1. HAlTeO₅ [C2/c]: r²SCAN electron effective mass m* 0.48 m_0
2. Mg₂SOCl₂ [C2]: HSE12s electron effective mass m* 0.51 m_0
3. SnGeSTe [Pm], -1.5% uniaxial strain along [010]: TPSS electron effective mass m* 0.29 m_0
4. ordered Fr₄Zr₀.₅Ti₀.₅Te₄ [Amm2]: GGA-PBEsol (remark: doubtful) electron effective mass m* 2.13 m_0
5. MgZn₅O₆ [C222], +1.6% biaxial strain in the (010) plane, other dimensions held: r²SCAN (remark: doubtful: the pseudopotential, basis or grid may have caused an error) electron effective mass m* 0.22 m_0
6. Ba₄Zr₃O₁₀ [I4/mmm], at 8 GPa: GGA-PBEsol electron effective mass m* 0.49 m_0
7. Rb₂MoOCl₅ [I4mm]: GGA-PBEsol (remark: doubtful) electron effective mass m* 1.68 m_0
8. C10H20MgO12 [P-1], at 1 GPa: r2SCAN+D3(BJ) electron effective mass m* 2.01 m_0
9. β-zinc pyrovanadate [C2/m]: GGA-PBEsol electron effective mass m* 1.33 m_0
10. HfGeSi2O8 [P3], +0.8% biaxial strain in the (0001) plane: GGA-PBEsol electron effective mass m* 0.66 m_0
11. gallium(II) sulfide (GaS) [R3̄m], -1% biaxial strain in the (10-10) plane: vdW-DF (remark: doubtful) electron effective mass m* 0.21 m_0
12. HfGeSeTe3 [Cmc21]: r2SCAN+D3(BJ) electron effective mass m* 0.43 m_0
13. monoclinic indium germanate, +1.5% shear strain between [001] and [010]: HSE electron effective mass m* 0.28 m_0
14. CdSiN₂ [I4̄2d]: GLLB-SC electron effective mass m* 0.32 m_0
15. AgAl2AsSe2 [I-4m2]: MS0 electron effective mass m* 0.19 m_0
16. CuGaBr4 [I-4]: GGA-PBEsol electron effective mass m* 0.39 m_0